Simulation summary

trigonal TaPt4S6Se4 (space group P3m1, No. 156); LAK; calculated energy gap 0.00 eV
orthorhombic Ga2SeTe2 (space group Imm2, No. 44), +2.25% [100] uniaxial strain; TASK (remark: doubtful); effective mass of electrons 0.30 m_e